DFT results

Calculations on LiLaTi2O6 (space group R3) with GGA-PBEsol yield a net magnetic moment μ of 0.00 Bohr magnetons per atom.

Calculations on RbC4H (space group R-3m) with r²SCAN+rVV10 yield a net magnetic moment μ of 0.00 Bohr magnetons per atom.

With r²SCAN+rVV10, we obtain for RbB2F7 (space group P2) a net magnetic moment μ of 0.00 Bohr magnetons per atom.

Calculations on Cs2KGaF6 (space group Fm-3m) with r²SCAN yield a net magnetic moment μ of 0.00 Bohr magnetons per atom.

With r²SCAN+rVV10, we obtain for Pb3I2Cl4 (space group R-3m) a net magnetic moment μ of 0.00 Bohr magnetons per atom.

With r²SCAN, we obtain for MgNb2O4 (space group Imm2) a net magnetic moment μ of 0.00 Bohr magnetons per atom.

Calculations on CaV2O6 (space group I4/mmm) with r²SCAN yield a net magnetic moment μ of 0.00 Bohr magnetons per atom.

With r²SCAN, we obtain for Ta2O3F4 (space group P4/m) a net magnetic moment μ of 0.00 Bohr magnetons per atom.

With DFT-LDA, we obtain for PbI2 (space group P-3m1) a net magnetic moment μ of 0.00 Bohr magnetons per atom.

Calculations on Tl2HfF6 (space group P-3m1) with r²SCAN yield a net magnetic moment μ of 0.00 Bohr magnetons per atom.

With GGA-PBEsol, we obtain for Pt2Si (space group I4/mmm) a net magnetic moment μ of 0.00 Bohr magnetons per atom.

Calculations on RbSb3O4Cl2 (space group Amm2) with r²SCAN yield a net magnetic moment μ of 0.00 Bohr magnetons per atom.

With GGA-PBEsol, we obtain for PtBe2 (space group I4/mmm) a net magnetic moment μ of 0.00 Bohr magnetons per atom.

With r²SCAN+rVV10, we obtain for AgAt (space group Fm-3m) a net magnetic moment μ of 0.00 Bohr magnetons per atom.

With r²SCAN, we obtain for RbAlGeO4 (space group Pna21) a net magnetic moment μ of 0.00 Bohr magnetons per atom.

Calculations on CuScCl4 (space group Cmcm) with r²SCAN+D4 yield a net magnetic moment μ of 0.00 Bohr magnetons per atom.

Calculations on Li2AgCl3 (space group P-3m1) with r²SCAN yield a net magnetic moment μ of 0.00 Bohr magnetons per atom.

Calculations on Sr4BiSbO (space group I4mm) with r²SCAN yield a net magnetic moment μ of 0.00 Bohr magnetons per atom.

With r²SCAN+D4, we obtain for Hg3TaOF5 (space group P1) a net magnetic moment μ of 0.00 Bohr magnetons per atom.

Calculations on GdIrH6 (space group F-43m) with HSE yield a net magnetic moment μ of 0.88 Bohr magnetons per atom.

Calculations on Cu2CoRhO4 (space group R-3m) with r²SCAN yield a net magnetic moment μ of 0.00 Bohr magnetons per atom.

Calculations on K2CaH2I2 (space group I4/mmm) with optB86b-vdW yield a net magnetic moment μ of 0.00 Bohr magnetons per atom.

With r²SCAN, we obtain for Cs2PtHgCd (space group Immm) a net magnetic moment μ of 0.00 Bohr magnetons per atom.

Calculations on Ca2PbI6 (space group P-31m) with r²SCAN+rVV10 yield a net magnetic moment μ of 0.00 Bohr magnetons per atom.